Crystal & Space group & System & Functional & Remark & Surface energy per unit area [J/m2] \\
\hline
IrPtSn₄ & #123 & (101) slab, 7.4 Å thick layer & PET-MAD-S 1.6 (machine-learned potential) & - & 0.80 \\
Li₂SiO₃ & #36 & (110) slab, 14.0 Å thick layer & rigid-ion Morse (force field) & - & 1.01 \\
MgCN2 & P63/mmc & (11-20) surface, 8.1 Å film & HSEsol & doubtful: it includes the strain energy of another functional's geometry & 0.82 \\
Rb₄SSe & #166 & (112̄0) slab, 11.0 Å thick layer & LAK & doubtful: it includes the strain energy of another functional's geometry & 0.27 \\
Sr₂HfS₄ & #55 & (100) slab, 10.9 Å thick layer & HSE12s+SOC & doubtful: it includes the strain energy of another functional's geometry & 0.87 \\
KRuTeO₆ & #149 & (112̄0) slab, 7.8 Å thick layer & DFT-r2SCAN & not the ground state & 0.59 \\
BaTlSb & P63mc & (10-10) surface, 8.4 Å film & DFT-r2SCAN & doubtful: it includes the strain energy of another functional's geometry & 0.68 \\
LaYBC₂ & #107 & (100) slab, 11.2 Å thick layer & WC & doubtful: it includes the strain energy of another functional's geometry & 1.64 \\
ScRu₄Sn₆ & #121 & (001) slab, 9.8 Å thick layer & DFT-PBEsol & - & 1.64 \\
YScIn₂N₄ & #11 & (010) slab, 8.3 Å thick layer & r2SCAN+SOC & doubtful: it includes the strain energy of another functional's geometry & 2.20 \\
La₂NiAl₄Ge₂ & #139 & (100) slab, 4.2 Å thick layer & DFT (LDA) & doubtful: it includes the strain energy of another functional's geometry & 1.35 \\
Sc₃Pt₂Al & #71 & (100) slab, 7.1 Å thick layer & DFT-PBEsol & - & 1.52 \\
NbCoP & P-62m & (10-10) surface, 20.8 Å film & DFT-PBEsol & - & 2.90 \\
Y6Al2N & Fm-3m & (111) surface, 16.4 Å film & PET-MAD-S 1.6 (machine-learned potential) & - & 1.11 \\
ScWN₃ & #11 & (001) slab, 7.5 Å thick layer & DFT-PBEsol & - & 1.05 \\
MgGa₅ & #12 & (110) slab, 11.0 Å thick layer & DFT-HSE06 & doubtful: it includes the strain energy of another functional's geometry & 0.56 \\